First-principles data

[PET-OMat-S (machine-learned potential)] ordered Mg₀.₂Zn₀.₈Sc (P4/mmm, No. 123): min. optical phonon freq. at Γ (imag. as negative) = 64.34 cm⁻¹
[PET-MAD-S 1.6 (machine-learned potential)] YPd₂Si (P6₃/mmc, No. 194): min. optical phonon freq. at Γ (imag. as negative) = 78.45 cm⁻¹
[GGA-PBEsol] CuGe₂P₃ (Cc, No. 9): min. optical phonon freq. at Γ (imag. as negative) = 75.09 cm⁻¹
[rVV10] HfPt₂S₂Se₄ (C2/m, No. 12): min. optical phonon freq. at Γ (imag. as negative) = -36.86 cm⁻¹
[PET-OMat-S (machine-learned potential)] ScHfIrCo (F4̄3m, No. 216): min. optical phonon freq. at Γ (imag. as negative) = 135.7 cm⁻¹
[MACE-MPA-0 (machine-learned potential)] BaPtZn₃ (Cmc2₁, No. 36): min. optical phonon freq. at Γ (imag. as negative) = 31.56 cm⁻¹
[GGA-PBEsol] Ti₂CoCu (P4mm, No. 99): min. optical phonon freq. at Γ (imag. as negative) = 169.3 cm⁻¹
[MACE-MPA-0 (machine-learned potential)] La₆NbO₁₂ (R3̄, No. 148): min. optical phonon freq. at Γ (imag. as negative) = 70.84 cm⁻¹
[GGA-PBEsol] Nb₅W₄ (I4/mmm, No. 139): min. optical phonon freq. at Γ (imag. as negative) = 111.0 cm⁻¹
[PET-OMat-S (machine-learned potential)] Ni₅GeAs₂ (Immm, No. 71): min. optical phonon freq. at Γ (imag. as negative) = 82.76 cm⁻¹
[PET-OMat-S (machine-learned potential)] MoNiP (Pnma): min. optical phonon freq. at Γ (imag. as negative) = 134.0 cm⁻¹
[GGA-PBEsol] SrMgAgZn (R3m, No. 160): min. optical phonon freq. at Γ (imag. as negative) = 78.36 cm⁻¹
[PET-OMAD-S (machine-learned potential)] Cd₃HgSeTe₃ (Cm, No. 8): min. optical phonon freq. at Γ (imag. as negative) = 21.11 cm⁻¹
[GGA-PBEsol] FeNi₃P₂ (C2/c, No. 15) (remark: doubtful: it relaxed to a cell whose proportions differ from the given one's by over 8%): min. optical phonon freq. at Γ (imag. as negative) = 18.35 cm⁻¹
[GGA-PBEsol] Sr₅Au₄Ge (P4/mmm, No. 123): min. optical phonon freq. at Γ (imag. as negative) = 29.03 cm⁻¹
[GGA-PBEsol] YScCr₂O₈ (I4̄m2, No. 119): min. optical phonon freq. at Γ (imag. as negative) = 82.38 cm⁻¹
[GGA-PBEsol] CoMnS₃ (P2₁/m, No. 11): min. optical phonon freq. at Γ (imag. as negative) = 126.0 cm⁻¹
[PET-OMAD-S (machine-learned potential)] InGa2Al2Sb5 (Cm): min. optical phonon freq. at Γ (imag. as negative) = 40.43 cm⁻¹
[GGA-PBEsol] V6Mo2Mn (C2/m): min. optical phonon freq. at Γ (imag. as negative) = 146.2 cm⁻¹
[PET-MAD-S 1.6 (machine-learned potential)] Mg2Pb2Se3Te (P1): min. optical phonon freq. at Γ (imag. as negative) = 39.29 cm⁻¹
[GGA-PBEsol] VFe₂Pt₂ (C2/m, No. 12) (remark: doubtful): min. optical phonon freq. at Γ (imag. as negative) = 127.5 cm⁻¹
[vdW-DF-cx] RbClF (I4/mmm, No. 139): min. optical phonon freq. at Γ (imag. as negative) = 47.13 cm⁻¹
[GGA-PBEsol] Y₂Pt₂In₃ (C2/m, No. 12): min. optical phonon freq. at Γ (imag. as negative) = 66.46 cm⁻¹
[EAM (force field)] Ti₂Pt₃Cu₃ (R32, No. 155): min. optical phonon freq. at Γ (imag. as negative) = 50.22 cm⁻¹